Within PET-OMat-S (machine-learned potential), tetragonal AgCuAl [I4mm] (remark: without LO-TO splitting) is found to have a highest zone-center phonon frequency of 241 cm⁻¹. Within DFT-r2SCAN, cubic Cs$_{2}$SnBr$_{6}$ [Fm$\bar{3}$m] (remark: without LO-TO splitting) is found to have a highest zone-center phonon frequency of 207 cm⁻¹. Measurements on Cs2SnBr6 (Fm-3m) find a highest zone-centre phonon of 222 cm⁻¹ (298 K, nu3 (t1u) mode). tetragonal W$_{7}$Ta [P$\bar{4}$m2] was studied in EAM (force field) (remark: without LO-TO splitting), where its highest zone-center phonon frequency equals 274 cm⁻¹. rhombohedral Bi$_{2}$RuAlO$_{6}$ [R$\bar{3}$] was studied in MACE-MPA-0 (machine-learned potential) (remark: without LO-TO splitting), where its highest zone-center phonon frequency equals 578 cm⁻¹. Zr2TiSiO8 [I-4m2] was studied in DFT-PBEsol (remark: without LO-TO splitting), where its highest zone-center phonon frequency equals 948 cm⁻¹. Within MACE-MPA-0 (machine-learned potential), Ba2AlNbO6 [Fm-3m] (remark: without LO-TO splitting) is found to have a highest zone-center phonon frequency of 731 cm⁻¹. Within SevenNet-l3i5 (machine-learned potential), tetragonal BaLaAlO$_{4}$ [I4mm] (remark: doubtful: it relaxed to a cell whose proportions differ from the given one's by over 8%; without LO-TO splitting) is found to have a highest zone-center phonon frequency of 585 cm⁻¹. orthorhombic VMo$_{4}$ [Fmmm] was studied in PET-OMAD-S (machine-learned potential) (remark: without LO-TO splitting), where its highest zone-center phonon frequency equals 268 cm⁻¹.